Simulation summary

| crystal | system | theory | remark | Bader partial charge on the recoil silicon atom before it is kicked [e] | mean partial charge from Bader analysis on the silicon attached to it before momentum transfer [e] |
|---|---|---|---|---|---|
| Si(111) surface with every top-layer atom capped by a single Cl | recoil ejection of SiCl from the surface, kick 50° from the outward normal at a random open azimuth to the group SiCl as a whole, which has 3 Si-Si bonds to the surface and whose Si lies 2.06 Å below the highest atom, 1.15 nm² cell at 0 K | r2SCAN | Bader's method divides the host's own bonds unreliably | 0.76 | 0.01 |